Computed values

Eu2AlH7 (space group C2/c) / r²SCAN / electron effective mass: 1.20 m_e
IrSi3As2 (space group P1) / r²SCAN / electron effective mass: 0.30 m_e